Computed values

Task: estimate the hybrid DFT (HSE06) result for the Ca–F complex (CaZr–FO) in monoclinic ZrO2 (charge 0, spin 1/2, on the O site with 3 Zr at a mean 2.09 Å, about C1 symmetry, nucleus: Zr with 7 O at 2.05 to 2.27 Å, 3.24 Å from the atom with the most spin) (remark: this charge is never the stable one).
Answer: quadrupolar coupling constant of ⁹¹Zr -23.9 MHz, quadrupole asymmetry parameter 0.17, net unpaired spin inside the atomic Voronoi polyhedron -0.003 electrons, PAW-sphere s spin population of the atom -0.001 electrons and d-orbital spin population in the atom's PAW sphere -0.002 electrons

Q: What does r2SCAN on HSE06 geometries give for Sr on Hf's site next to Y on Hf's site in HfZrO4 (Pc) (polar orthorhombic phase, Hf and Zr in alternate (001) planes, charge 0, spin 1/2, about C1 symmetry, nucleus: Zr with 7 O at 2.08 to 2.30 Å, 2.11 Å from the atom with the most spin) (remark: a lower, rearranged state exists)?
A: The quadrupolar coupling constant of ⁹¹Zr is -32.3 MHz and the net unpaired spin inside the atomic Voronoi polyhedron is -0.013 electrons.